* bare NiAl(110), ordered monolayer of the carboxylic acid C12H24O3 (R-COOH → RCOO* + ½ H2, R = 11-hydroxyundecyl), 4.33 molecules per nm², 1 per cell: optB88-vdW on rev-vdW-DF2 geometries (remark: this kind of calculation missed its lab check; such changes were mostly too negative; noisy by about 0.05 eV) work function shift ΔΦ on coating -1.51 eV
* V_O–F pair near the SiO2/Al0.25Ga0.75N heterointerface on the polar faces, 1.0 Å on the a-SiO2 side of interface 1, Al0.25Ga0.75N(0001) metal face: DFT-HSE06 (remark: one site in one model; shallow levels aren't counted) equilibrium charge state with E_F = E_VBM of Al0.25Ga0.75N 1 e, most stable defect charge when the Fermi energy is at the bottom of the Al0.25Ga0.75N conduction band -1 e
* Tm-doped tetragonal (P42/nmc) Hf0.5Zr0.5O2 with Tm on 18.8% of cation sites and compensating vacancies on 4.69% of O sites, zero stress, one Hf13Zr13Tm6O61 special quasirandom structure (SQS): HSE06 on r²SCAN+rVV10 geometries (remark: the same calculation in r2SCAN+rVV10 missed its lab check; the polar phase is strongly distorted; nearer to cubic than to tetragonal) ΔE vs. Pca2_1 -43.9 meV per formula unit
* cubic calcium difluoride, Pt interstitial: DD-RSH-CAM (remark: a lower state may be missing; a further charge may be stable; this method missed its lab check) lowest stable charge state q -2 e
* α-cristobalite SiO2(101) surface with 4.9 single silanol groups per nm², band of the O-H stretch of weakly hydrogen-bonded OH bonded to Si (one mode per cell) at the reacting site after the step O-H* + Ir(MeCp)(chd) → O-Ir(chd)* + MeCpH (chd = 1,3-cyclohexadiene), cell area 1.6 nm²: rev-vdW-DF2 (remark: the product may have lower forms) average length of the stretching bonds 0.974 Å
* Al_Si defect near the polar-face SiO2/4H-SiC interface, site bound to 4 C in 4H-SiC, 1.4 Å from interface 2, where its (000-1) carbon face meets SiO2: DFT-r2SCAN (remark: one site in one model; shallow levels aren't counted) favoured charge state with the Fermi energy at the 4H-SiC VBM 0.00 e, stable defect charge in the n-type limit (E_F = E_CBM) of 4H-SiC -1 e
* aqueous half-reaction [TeOF4(OH)]⁻ + 2 H⁺ + 2 e⁻ ⇌ [TeF4(OH)]⁻ + H2O: r²SCAN-D4/SMD//B3LYP-D4 with 12 explicit outer waters (remark: the method's mean absolute error on like measurements is 0.30 V) standard electrode potential relative to the standard hydrogen electrode (SHE) 1.15 V
* hydroxylated α-Al2O3(1-102) (4.1 terminal OH/nm², 4.1 bridging OH/nm²), C atom (bonded to H and 2 C; 3.2 Å above the adsorbate-free surface's top heavy atom) of intact adsorbed pyridine, 0.82 nm⁻² coverage: HSE06 ΔSCF on r²SCAN+rVV10 geometries (remark: not checked against measurements) core-level C 1s binding-energy shift (relative to C bonded to H and 2 C in gaseous pyridine, 1.39 and 1.39 Å from its heavy neighbours) -0.34 eV
* amorphous indium-gallium oxide (3:1 In:Ga), O atom (neighbours In at 2.13 Å (which has 6 O), In at 2.17 Å (5 O), In at 2.19 Å (5 O), In at 2.27 Å (6 O); 3.29 Å from the defect) at an O vacancy with one H 3.2 Å away (charge 0; as H on metal; the missing O was bonded to 4 In; the metals nearest to the vacant site are In at 1.9 Å, In at 2.0 Å, In at 2.4 Å, In at 3.8 Å and In at 3.8 Å): HSE06 on r²SCAN geometries (remark: a learned potential made the glass; it may ionize in a larger cell; this form is never the stable one in HSE06) s-projected atomic spin population (PAW sphere) 0.006 electrons, p-orbital spin population in the atom's PAW sphere 0.036 electrons
* amorphous indium-zinc oxide (1:3 In:Zn), metal atom (of those within 4 Å) whose 1s level changes most at interstitial H (charge +1): DFT-r2SCAN (remark: such values missed their lab check; a learned potential made the glass; some sites include a lasting rearrangement of the glass) average magnitude of C_Q(⁶⁷Zn) over 25 such Zn sites 26.8 MHz, min abs(C_Q) of ⁶⁷Zn over 25 sites where the atom is Zn 7.5 MHz, maximum magnitude of the ⁶⁷Zn quadrupolar coupling constant C_Q over 25 sites where that atom is Zn 56.5 MHz, site-to-site variation in the absolute ⁶⁷Zn quadrupole coupling constant C_Q (1σ, 25 zinc sites) 14.5 MHz, mean magnitude of the nuclear quadrupole coupling constant C_Q of ⁶⁷Zn over the 5 sites bonded to 3 O 49.8 MHz, mean magnitude of the nuclear quadrupole coupling constant C_Q of ⁶⁷Zn over the 20 sites bonded to 4 O 21.1 MHz
* amorphous indium-gallium oxide (1:2 In:Ga), O atom (neighbours Ga at 1.84 Å (which has 3 O), Ga at 1.85 Å (4 O), In at 2.21 Å (6 O); 2.74 Å from the defect) at an O vacancy (charge +1; the missing O was bonded to 1 In and 2 Ga; nearest metals Ga at 1.6 Å, In at 1.8 Å, Ga at 2.6 Å, Ga at 3.3 Å and In at 3.4 Å): DFT-r2SCAN (remark: a learned potential made the glass; this form is never the stable one in HSE06) s-projected atomic spin population (PAW sphere) 0.004 electrons, p-orbital spin population in the atom's PAW sphere 0.057 electrons
* the gas-phase protolysis TaH2Cp2Cl + HCl → TaHCp2Cl2 + H2: PW6B95-D3(BJ)//ωB97X-D3(BJ) (remark: the same calculation in ωB97M-V missed its lab check on activation energies) ΔH‡(298 K) relative to separated reactants on the singlet surface 43.4 kJ/mol
* tantalum(IV) carbide (TaC) (space group No. 225), vacancy-mediated migration of Sn, replacing carbon, with a carbon-site vacancy as its partner: optB86b-vdW on r²SCAN geometries (remark: not checked against measurements) impurity–vacancy binding energy (positive if attractive) 0.33 eV
* rearranged form of bare β-Si3N4(0001), one impact of a neutral 25 eV Ne atom, incident along the normal, on a line that passes 1.78 Å from N 0.8 Å below the top and 0.46 Å from Si 1.9 Å below the top, slab at 0 K, depths below the host's highest atom, negative above it: r²SCAN molecular dynamics (remark: one trajectory, not a mean) substrate kinetic energy E_k at 30.4 fs 9.48 eV, substrate kinetic energy E_k at 39.2 fs 5.85 eV, substrate kinetic energy E_k at 48 fs 5.83 eV, substrate kinetic energy E_k at 57.5 fs 6.55 eV, substrate kinetic energy E_k at 66.6 fs 6.31 eV, substrate kinetic energy E_k at 75.5 fs 6.39 eV
* heavily Cd-doped 4H-SiC (P6_3mc) with 6.25% substitution on the C sublattice (3.0×10²¹ cm⁻³), neutral dopant in a periodic supercell, hexagonal site with 4 Si neighbors, undoped r2SCAN lattice parameters, 3m site symmetry, without SOC: LAK on r²SCAN geometries (remark: not checked against measurements; the structure may be peculiar to so small a cell; another form is close in energy, and other methods may prefer it) energy shift upon doping of the lowest component of the split valence band maximum -0.254 eV, weight of the lowest split VBM level in the spectral function 71 %, energy shift upon doping of the second-lowest component of the split valence band maximum 4.299 eV, VBM spectral weight (second split component from the bottom) 8 %
* gas-phase Cp protonolysis CpRh(CH2=CHCH=CH2) + HI → Rh(CH2CHCHCH2)I + CpH: ωB97M-V//ωB97X-D3(BJ) κ_Eck at 100 °C for the highest-lying TS 1, κ_Eck at 200 °C for the highest-lying TS 1, κ_Eck at 300 °C for the highest-lying TS 1, κ_Eck at 400 °C for the highest-lying TS 1
* clean GaN(10-10), Mo atom (bonded to 6 F, and to N of the surface) of intact adsorbed MoF6, 1.01 nm⁻² coverage: PBEsol ΔSCF on r²SCAN+rVV10 geometries (remark: not checked against measurements; less sure, as electrons probably drifted into a level that the hole pulls down; less sure for a transition metal in a compound) shift in Mo 3d5/2 core ionisation energy relative to molybdenum attached to 6 F in MoF6 gas -5.36 eV
* surface reaction ZrBr4* + SiI3* → ZrBr3* + SiBrI3* on an Si-terminated (021) slab of ZrSi2 (axes c < a < b): harmonic transition-state theory on RPBE//rev-vdW-DF2 (remark: only an estimate, as no saddle converged) common logarithm of the rate constant of the forward reaction in s⁻¹ per site, at 200 °C and unit coverages 5.1, common logarithm of the rate constant of the forward reaction in s⁻¹ per site, at 300 °C and unit coverages 6.7, common logarithm of the rate constant of the forward reaction in s⁻¹ per site, at 400 °C and unit coverages 7.8
* polar orthorhombic (Pca21) HfO2 with La on 6.25% of the cation sites and H on 3.12% of the anion sites, cell relaxed to zero stress, single Hf30La2O62H2 SQS, all units switched together via the tetragonal structure: DFT-r2SCAN (remark: not checked against measurements; the tetragonal structure is distorted) energy barrier for polarization reversal 81.4 meV per formula unit, energy difference between the reversed and initial states at fixed dopant positions 39.3 meV per formula unit, spontaneous polarization P_s (half the switched charge along c) 46.7 μC cm⁻²
* m-hafnium dioxide, Ti-Ba pair (Ti_Hf–Ba_Hf), -3 charge state, S = 1/2, symmetry close to C1: PBEsol on HSE06 geometries total net spin on barium atoms 0.00 electrons, total net spin on hafnium atoms 0.06 electrons, total net spin on oxygen atoms 0.12 electrons, total net spin on titanium atoms 0.82 electrons
* borophosphosilicate glass with three B and two P to 14 Si (modelled as Si28B6P4O75), reaction Si-O + HBr → Si-Br + H-O of one molecule with one Si-O bond, at one 1.61 Å bond picked as typical, with the attacked Si bonded to 4 O, and the leaving O to 2 Si at an angle of 150° to the bond, with the molecule beside it, before it reacts: r²SCAN+rVV10 (remark: the glass is a bond-switching model) QTAIM charge of the attacked Si center 3.27 e, partial charge (Bader) on the leaving O -1.63 e, Bader charge on the Br atom of the molecule -0.17 e, Bader charge of the transferred hydrogen 0.18 e
* gallium monoarsenide (GaAs), vacancy-Si pair (V_Ga–Si_As), charge -1, spin 1/2, about Cs symmetry, nucleus: Ga with 4 As at 2.45 to 2.47 Å, 2.46 Å from the atom with the most spin: PBEsol on HSE06 geometries (remark: this charge is never the stable one; not a gapped ground state in this method; the isotropic part lacks core polarization) isotropic hyperfine parameter a(⁶⁹Ga) -14.4 MHz, Ga-69 dipolar hyperfine constant A_dip (A∥ = A_iso + 2A_dip) 1.58 MHz
* the gas-phase dissociation Sb(NCO)3 → Sb(NCO)2 + NCO: r²SCAN-D4//ωB97X-D3(BJ) (remark: not checked against measurements) energy required to break the bond at T = 0 K 3.28 eV
* amorphous 2:1:2 indium-gallium-zinc oxide, O atom (bonded to 2 In and 1 Zn; 3.92 Å from the defect) at an O vacancy with one H 2.2 Å away (charge -1; as H on metal; the missing O was bonded to 1 In and 3 Zn; the metals nearest to the vacant site are Zn at 1.5 Å, In at 1.9 Å, Zn at 2.4 Å, Zn at 2.5 Å and Zn at 3.7 Å): HSE06 on r²SCAN geometries (remark: such values missed their lab check; a learned potential made the glass; metals trap two of the electrons, and in HSE06 such forms are almost never as stable as charge +1) ¹⁷O quadrupolar coupling constant C_Q 6.57 MHz
* O vacancy near the interface of SiO2-on-Si(001) (structure model 3), 5.7 Å into the amorphous SiO2 from interface 1, total charge 0, reaction: Si-Si + a free H atom → Si• + H-Si, or a bridge of H: DFT-HSE06 (remark: one path at one site in one model; not checked against measurements) relative energy of the initial state, neutral site plus free H atom as reference 0.03 eV, E_TS relative to the isolated neutral site and a free H atom 0.06 eV, E_FS relative to neutral site + free H atom -1.80 eV
* oxygen-doped wurtzite AlN (6.25% of the anion sites) with 2.08% compensating cation vacancies, (0001) film at -1% biaxial strain, Al47N45O3 cell, lowest unconstrained path found for polarization reversal in 48 formula units: DFT-r2SCAN (remark: not checked against measurements) energy barrier for polarization reversal 84.2 meV per formula unit
* clean RuAl(110) surface, ordered monolayer of the phosphonic acid C4H11O3P (R-PO(OH)2 → RPO3H* + ½ H2, R = butyl), molecular coverage 3.99 nm⁻², 1 per periodic cell: optB88-vdW on rev-vdW-DF2 geometries (remark: not checked against measurements; r2SCAN+rVV10's magnetism here may be an artefact; noisy by about 0.05 eV) work function Φ of the uncoated substrate 4.91 eV
* oxygen vacancy with 2 incorporated hydrogen atoms near the interface of amorphous SiO2 on amorphous InGaZnO4, z = 5.6 Å into amorphous SiO2, with z = 0 at interface 2: DFT-HSE06 (remark: one site in one model; shallow levels aren't counted; the passivant doesn't stay bonded at the defect; includes a wider rearrangement of the stack; its depth differs with its charge) charge state stable throughout the band gap of amorphous InGaZnO4 4 e
* Al vacancy in the near-interface region of Si3N4 on polar-face Al0.25Ga0.75N, 5.8 Å into the Al0.25Ga0.75N from interface 1, the metal face, (0001), of Al0.25Ga0.75N against Si3N4, site bonded to 4 N: DFT-HSE06 (remark: one site in one model; the defect moves or rebonds away from this site) net magnetic moment (spin only) in charge state +4 1 μB, R_min(N-N) across the vacancy (charge +4) 1.26 Å, Hirshfeld spin moment of the N atom carrying the most spin, charge state +4 0.74 μB
* antiparallel bilayer of CdI2-type CaCl2 in AbC CbA stacking, site letters run upward through the stack, cations lowercase and anions uppercase: rev-vdW-DF2 (remark: not checked against measurements) E_tot − E_tot(AbC AcB stacking) 61.65 meV per unit cell, van der Waals gap (distance between facing atomic planes) 3.678 Å
* zircon (ZrSiO4), O-site N, spin state with total moment 2 μB for defect charge +3 and 1 μB for defect charge +2, metastable form of the defect at charge +2: HISS (remark: one charge is never the lowest (negative U); the same atoms are lower as another defect; such values missed their lab check) E_em for electron capture at q = +3 (vertical, if radiative) 3.04 eV, vertical defect-to-conduction-band transition energy, initial charge +2 6.87 eV, vertical luminescence energy for valence-band hole capture, initial defect charge +2 0.54 eV, E_opt (vertical), hole photoionization to the valence band from charge +3 4.37 eV
* zinc-blende InAs (space group F-43m), Gd on In's site, neutral, 1e20 defects/cm³: r²SCAN + T-matrix and Boltzmann transport (remark: this method missed its lab check; the host's gap nearly or wholly closes in this functional) mean phonon-defect scattering rate τ⁻¹ at a frequency of 0.5 THz 0.31 ns⁻¹, mean phonon-defect scattering rate τ⁻¹ at a frequency of 1 THz 18 ns⁻¹, mean phonon-defect scattering rate τ⁻¹ at a frequency of 1.5 THz 63 ns⁻¹, mean phonon-defect scattering rate τ⁻¹ at a frequency of 2 THz 27 ns⁻¹